HISS predicts that GeTe (P4/m) has a computed E_gap of 0.0 eV. Experiment gives GeTe (amorphous) an optical gap of 0.5 eV (300 K, photon energy where absorption coefficient is 100 cm-1, optical absorption).
HISS+SOC predicts that the (110) Ti2Ni2AlBi surface (I-42d) (10.3 Å slab) has a computed E_gap of 0.4 eV.
PBE0-1/3 gives BaCa2PSb (P4mm) a computed E_gap of 3.4 eV.
HSE06 predicts that a film, in (101) orientation, of La3Ta2N6 (thickness ~12 Å, Sb replacing the outermost Ta atoms) has a computed E_gap of 0.0 eV.